DFT results

We ran HSE06 on r²SCAN geometries on an O atom (of a hydroxyl; neighbours In at 2.19 Å (which has 6 O), In at 2.20 Å (6 O), Zn at 2.27 Å (4 O); H at 0.981 Å; 0.98 Å from the defect) at interstitial H (charge +1; as a hydroxyl; nearest metals In at 2.6 Å, In at 2.6 Å, Zn at 2.8 Å, Ga at 3.0 Å and Ga at 3.0 Å) in amorphous InGaZnO4 of low density (5.53 g/cm³) (remark: such values missed their lab check; a learned potential made the glass) and found that its quadrupole coupling C_Q of ¹⁷O is -5.51 MHz and its field-gradient asymmetry η is 0.54.